Computed values

formula, symmetry, case, theory, minimum Fe–Sb interatomic distance in charge state +2 [Å], minimum Fe–Ga interatomic distance in charge state +1 [Å]
tetragonal ordered Ga0.5Al0.5Sb, "P-4m2, tetragonal", "Fe_i, an ordered alloy", DD-RSH-CAM, 2.74, 2.65